DFT results

FLaO3Se (#2), -4.5% uniaxial strain along [001], other dimensions held | SevenNet-0 (machine-learned potential) | strain energy: 18.36 meV/atom | σ (uniaxial, tension positive): -6.596 GPa